Simulation summary

According to r2SCAN+rVV10, the reaction Ti(NMe2)4 → Ti(NMe2)3* + NMe2* (dissociative adsorption) on bare AlN film surface, (10-10) orientation (periodic surface cell, 0.93 nm²) (remark: crowded by its periodic images) has a transition-state interatomic distance of the Ti–N bond made in the reaction of 3.37 Å, a transition-state interatomic distance of the N–Al bond made in the reaction of 2.58 Å, a transition-state interatomic distance of the Ti–N bond broken in the reaction of 1.99 Å and a minimum possible magnitude of the imaginary frequency at the saddle point of 136 cm-1.